First-principles data

Calculations on C5HN7 (P21/c) with r2SCAN+rVV10 yield a hole mass (at 11° from [101]) of 7.0 m_e, a hole mass (along b) of 7.3 m_e and a hole mass (at 7° from [10−1]) of 11 m_e. With r2SCAN+rVV10, we obtain for C10H6N2O4 (P-1) a hole mass (along a) of 2.0 m_e, a hole mass (at 18° from the normal to the ac plane) of 20 m_e and a hole mass (at 14° from [01−1]) of 42 m_e.